Computed values

HSE12 gives the (100) GaBaLiP2 surface (space group C2/m, monoclinic) (21.6 Å thick) an ionization potential of 3.8 eV.

PBEsol+SOC gives the point defect Co_Al (15-fold site) in Al2Fe3Si3 (space group P-1, triclinic) (substituted fraction x = 1/8) (remark: doubtful: the moment doesn't fit the electron count, so bands are partly filled on this k-mesh) a net spin moment of the cell of 2.228 μB, a largest spin moment on one atom of 1.422 μB and a largest orbital moment on one atom, in size of 0.161 μB.

r²SCAN gives the neutral point defect V_Pt (site 1 of 2) in Pt3RuY4 (space group P4/mmm, tetragonal) (32-atom host supercell) a mean outward shift of the defect site's first shell of neighbours of -0.005 Å.

HSE predicts that V2Nb2CN3 (space group P3m1, trigonal) (remark: doubtful: it includes the strain energy of another functional's geometry) has a formation energy of -1.0 eV/atom.

GGA-PBEsol predicts that a film, in (100) orientation, of WTa4C5 (film thickness ~14 Å, {211}-oriented with respect to the parent cubic axes, Nb in place of the outermost Ta) has a density of states within about 0.2 eV of the Fermi level of 0.458 states/eV per atom.

GGA-PBEsol gives the (100) surface of Co3B (tricobalt boride) (space group Pnma, orthorhombic) (7.6 Å thick) a density of states within about 0.2 eV of the Fermi level of 0.978 states/eV per atom, a spin polarisation near the Fermi level of -63.79 % and a largest spin moment on one atom of 1.604 μB.

MVS gives PuCl3 (space group P63/m) (remark: doubtful) a computed band gap of 0.0 eV.

SevenNet-0 (machine-learned potential) gives RuNiPt4 (space group Amm2) a bulk modulus of 234 GPa.

Experimentally, CuInS2 (I-42d) has a = 5.51 Å (chalcopyrite). GGA-PBEsol predicts that roquesite (copper indium disulfide) has a lattice constant a of 5.487 Å and a lattice constant c of 11.03 Å.

r²SCAN predicts that the (101) Fe2Sr2BaO6 surface (space group I4/mmm, tetragonal) (3.8 Å thick) (remark: not the ground state) has a mean distance to the nearest neighbour of 2.077 Å, a distance between the film's outermost nuclei of 3.278 Å and a shortest distance between two atoms of 1.858 Å.

TM predicts that the (110) RuSr2H6 surface (space group Fm-3m, cubic) (8.0 Å thick) has an electron affinity of 2.1 eV.

PET-OMAD-S (machine-learned potential) gives InAg6Sb (space group I4/mmm, tetragonal) a formation energy of 0.0 eV/atom.

r²SCAN predicts that the (010) surface of AgF2 (space group Pbcn) (10.6 Å film) (remark: doubtful) has a work function of 7.4 eV.

rVV10 gives an atomically thin sheet of TiTe5 (space group Cmcm, orthorhombic) (1 ML) a formation energy of -0.2 eV/atom.

GGA-PBEsol predicts that the (10-10) Ga3CoZr2 surface (space group P63/mmc, hexagonal) (4.5 Å thick) has a work function of 3.7 eV.

r²SCAN gives FeCoNiAu3 (space group Pm) a density of states within about 0.4 eV of the Fermi level of 0.722 states/eV per atom, a spin polarisation near the Fermi level of -60.75 %, a largest spin moment on one atom of 3.282 μB and an energy of mixing from FeCoNi4 and FeCoAu4 in the Amm2 structure of 51.12 meV/atom.

HSE gives the neutral point defect Ga_Sb (site 3 of 4) in AlGa4InSb6 (space group Cm, monoclinic) (36-atom host supercell) a computed widest gap near the Fermi level of 0.513 eV and a computed gap between filled and empty levels of 0.000 eV.

GGA-PBEsol gives the neutral point defect V_Pb (next to 1 As and 5 I) in Pb4AsI5 (space group P-1, triclinic) (30-atom host supercell) (remark: doubtful) a net spin moment of the cell of 0.448 μB and a largest spin moment on one atom of 0.136 μB.

GGA-PBEsol predicts that GaAg3Pd4 (space group I4/mmm, tetragonal) (remark: without LO-TO splitting) has a highest zone-center phonon of 219 cm-1.

SCAN+rVV10 gives AlGaIn4Sb6 (space group Pmm2, orthorhombic) (remark: doubtful) a density of states within about 0.4 eV of the Fermi level of 0.445 states/eV per atom.

r2SCAN+D3(BJ)+SOC predicts that the (101) Al2Pt2Ba surface (space group I4/mmm, tetragonal) (8.0 Å thick) (remark: doubtful) has a density of states within about 0.2 eV of the Fermi level of 0.596 states/eV per atom.

r²SCAN gives the (10-11) Ru5Cr8 surface (space group R-3m, rhombohedral) (7.9 Å thick) a work function of 4.5 eV.

HISS gives the (001) Pd5Fe2 surface (space group C2/c, monoclinic) (10.5 Å thick) a work function of 4.6 eV.

r2SCAN+rVV10 predicts that ordered Sc0.75Al0.25N (space group P-43m, cubic) has an energy of mixing from AlN and ScN in the F-43m structure of 77.48 meV/atom.